Computed values

## K/BP(001)
r2SCAN meta-GGA results
interface energy: 0.411 J m-2

## PtSi on InAlP2(001)
r2SCAN meta-GGA results
interface energy: 0.689 J m-2

## RhSi/GaP(100)
r2SCAN meta-GGA results
interface energy: 1.47 J m-2

## YSi/GaP(110)
r2SCAN meta-GGA results
interface energy: -0.709 J m-2